DFT results

When Sr2HfAlO6 (space group Fm-3m, no. 225) is calculated with PBEsol, the polycrystalline Poisson's ratio ν (Hill average) is 0.265, the polycrystalline longitudinal sound velocity is 6.702 km/s, the v_t (polycrystal) is 3.788 km/s and the elastic-constant Debye temperature T_D is 544.6 K. When NiIn2 (space group Fm-3m) is calculated with PET-OMAD-S (machine-learned potential), the polycrystalline Poisson's ratio ν (Hill average) is 0.306, the polycrystalline longitudinal sound velocity is 4.071 km/s, the v_t (polycrystal) is 2.154 km/s and the elastic-constant Debye temperature T_D is 267.8 K. When MnNi3S4 (space group P-43m, no. 215) is calculated with HSE06, the polycrystalline Poisson's ratio ν (Hill average) is 0.311, the polycrystalline longitudinal sound velocity is 5.165 km/s, the v_t (polycrystal) is 2.704 km/s and the elastic-constant Debye temperature T_D is 353.1 K. When Ti4O (space group Pm-3m, no. 221) is calculated with HSE06, the polycrystalline Poisson's ratio ν (Hill average) is 0.243, the polycrystalline longitudinal sound velocity is 7.985 km/s, the v_t (polycrystal) is 4.651 km/s and the elastic-constant Debye temperature T_D is 635.8 K.